r²SCAN+rVV10//rev-vdW-DF2 run on CCHC(CC)CHCHCC on O/Ru(0001) at an O precoverage of 9.8 atoms/nm², A = 1.02 nm² (remark: the same calculation in rev-vdW-DF2 missed its lab check on clean surfaces; the layer rearranges into a higher form than its reference, and a lower one may exist; an adsorbed state may be short-lived) finished: formation energy w.r.t. CH4(g) + H2(g) = 15.11 eV, coverage-induced change in adsorption energy from the clean surface (positive if weaker) = 4.16 eV
optB88-vdW//rev-vdW-DF2 run on Mo((CH3)3CN)2(N(CH3)2) adsorbed on Mo(110) (remark: the same calculation in rev-vdW-DF2 missed its lab check) finished: formation energy relative to Mo(s), CH4(g), NH3(g) and H2(g) = 3.99 eV
optB88-vdW//rev-vdW-DF2 run on Hf(CH3O)(MeCp)2(CH2) adsorbed on Si-terminated HfSi(210) (axes b < c < a) (remark: the same calculation in rev-vdW-DF2 missed its lab check) finished: formation energy relative to Hf(s), CH4(g), H2O(g) and H2(g) = 8.93 eV
optB88-vdW//rev-vdW-DF2 run on Ir(CH2CHCHCH2) on the (111) surface of iridium (remark: the same calculation in rev-vdW-DF2 missed its lab check) finished: ΔEf (vs. Ir(s), CH4(g), H2(g)) = 3.68 eV